AgBiCl4, ultrathin sheet | HSE06@PBE | calculated band gap: 3.14 eV